DFT results

Crystal & Case & Method & Remark & Molecular E$_{ads}$, negative for exothermic adsorption [eV] \\
\hline
amorphous HfO$_{2}$ surface with 6.7 F atoms per nm² & tetrakis(dimethylamido)hafnium adsorbed, 1.19 nm² cell & rev-vdW-DF2//r²SCAN+rVV10 & not checked against measurements; one patch of a glass that a learned potential made; the slab has a lower form & -2.30 \\
pristine W(110) & WF6 adsorbed, 1.13 nm² cell & rev-vdW-DF2//r²SCAN+rVV10 & this method missed its lab check on desorption; a lower, reacted state exists & -1.66 \\
amorphous SiO$_{2}$ with 4.1 OH/nm² & tricarbonyl(trimethylenemethane)ruthenium adsorbed on a full inhibitor layer of (dimethylamino)dimethyl(3,3,3-trifluoropropyl)silane (bound by SiMe2(C2H4CF3)(NMe2) + H* → SiC5H10F3* + C2H7N; 2.1 per nm²), 1.45 nm² cell & r²SCAN+rVV10 & not checked against measurements; one patch of a glass that a learned potential made; the slab has a lower form & -0.65 \\
clean TiN (100) facet & bis(ethylcyclopentadienyl)ruthenium adsorbed on a full inhibitor layer of 2,2,6,6-tetramethyl-3,5-heptanedione (enol) (bound by Hthd → C11H19O2* + ½ H2; 1.7 per nm²), 1.78 nm² cell & rev-vdW-DF2//r²SCAN+rVV10 & not checked against measurements; its electronic state is in doubt & -0.62 \\
bare Ru(0001) & tris(acetylacetonato)ruthenium adsorbed on a full inhibitor layer of butanethiol (bound by BuSH → C4H9S* + ½ H2; 5.7 per nm²), 1.57 nm² cell & r²SCAN+rVV10 & not checked against measurements & -0.77 \\
pristine Cu(100) & tricarbonyl(trimethylenemethane)ruthenium adsorbed on a full inhibitor layer of (dimethylamino)trimethylsilane (bound by SiMe3(NMe2) → SiC5H14N* + ½ H2; 2.0 per nm²), less one molecule per cell,, 1.01 nm² cell & rev-vdW-DF2//r²SCAN+rVV10 & not checked against measurements & -0.79 \\